{"formula": "Ag2 Ca3 Cl8", "sg": "C2/m, #12", "xc": "DFT (r2SCAN)", "formation energy [eV per atom]": -2.1}
{"formula": "Cd1 Ga4 Sb4 Se1", "sg": "Imm2, #44", "xc": "DFT (r2SCAN)", "formation energy [eV per atom]": -0.3}
{"formula": "O16 Sn7 Ta1", "sg": "C2, #5", "xc": "r2SCANh", "formation energy [eV per atom]": -2.0}
{"formula": "C1 Sc4", "sg": "Pm-3m, #221", "case": "ISPIN = 1", "xc": "DFT (r2SCAN)", "formation energy [eV per atom]": -0.2}
{"formula": "Ir4BeAl3", "sg": "P4/mmm", "xc": "DFT (r2SCAN)", "formation energy [eV per atom]": -1.0}
{"formula": "Th2Cu2Sn", "sg": "Cmmm", "xc": "DFT (r2SCAN)", "formation energy [eV per atom]": -0.4}
{"formula": "tricobalt boride (Co₃B)", "sg": "Pnma, #62", "xc": "DFT (r2SCAN)", "formation energy [eV per atom]": -0.1}
{"formula": "In24HfAs7Se24", "sg": "P1", "xc": "r2SCAN+rVV10", "formation energy [eV per atom]": -0.5}